When RbCl$_{5}$ (Cm) is calculated with r2SCAN+rVV10, the hole density of states mass is 2.9 m_e, the effective density of valence states at 300 K is 1.2e+20 per cm³ and the distance to the next valence band is 0.31 eV.
When ZrCeSe$_{4}$ (C2/m) is calculated with r2SCAN+rVV10, the hole density of states mass is 2.8 m_e, the effective density of valence states at 300 K is 1.2e+20 per cm³ and the distance to the next valence band is 0.20 eV.